Calculated properties

r2SCAN meta-GGA run on orthorhombic La2SbS5Br (space group Pnma) finished: calculated energy band gap = 1.73 eV
r2SCAN meta-GGA run on orthorhombic iron cobaltite (space group Imma) finished: mass per unit volume = 5.76 g/cm^3, energy relative to competing phases = 46 meV atom⁻¹, cohesive energy = 5.05 eV atom⁻¹
r2SCAN meta-GGA run on TaCoOsGe (space group F-43m) finished: volume per atom = 14.3 Å3/atom
GGA-PBEsol run on hexagonal Ca2MgCu3 (space group P63/mmc) finished: magnetic moment per atom = 0.00 μB/atom
r2SCAN+U run on CoTaO4 (space group I41md) finished: largest altermagnetic band splitting = 0.38 eV, mean altermagnetic band splitting = 0.070 eV
r2SCAN+U+rVV10 run on rutile manganese dioxide finished: magnetic moment per atom = 0.00 μB/atom
r2SCAN+U run on rhombohedral CsNiF6 (space group R-3) finished: mass per unit volume = 4.02 g/cm^3, energy relative to competing phases = 59 meV atom⁻¹, density of states at the Fermi energy = 0.93 per eV per atom
r2SCAN meta-GGA run on monoclinic Zn2(BO3)(OH) (space group P21) finished: volume per atom = 11.8 Å3/atom
r2SCAN meta-GGA run on tetragonal FeNiPdPt (space group P42/mmc) finished: volume per atom = 13.4 Å3/atom
r2SCAN+rVV10 run on monoclinic Li2GeN2 (space group P21/c) finished: elastic shear modulus = 49 GPa, Young modulus = 126 GPa
r2SCAN+D4 run on trigonal MoSbTe2 (space group P-3m1) finished: mass per unit volume = 7.11 g/cm^3, energy relative to competing phases = 93 meV atom⁻¹, density of states at the Fermi energy = 0.22 per eV per atom
r2SCAN meta-GGA run on monoclinic HgPtF6 (space group C2/m) finished: magnetic moment per atom = 0.00 μB/atom